{"formula": "monoclinic Mg₂HfGeO₆", "sg": "Cm", "xc": "r2SCAN+rVV10", "remark": "doubtful: it includes the strain energy of another functional's geometry", "formation energy referenced to the C2/m phases of MgGeO₃ and MgHfO₃ [meV atom⁻¹]": 42.41}